First-principles data

CsScRu(CN)6 (F-43m, no. 216) by r2SCAN -> calculated band gap 3.21 eV